First-principles data

ZrSn3SSe7 (space group P1), neutral Se_Sn (site 1 of 3), 24 atoms per supercell, pure elements as reference / r2SCAN+D3(BJ) / E_f 1.99 eV
HfPtS4 (space group P-3m1), neutral v_Pt, 24 atoms per supercell, pure elements as reference / PET-OMat-S+D3(BJ) (machine-learned potential) / E_f 3.84 eV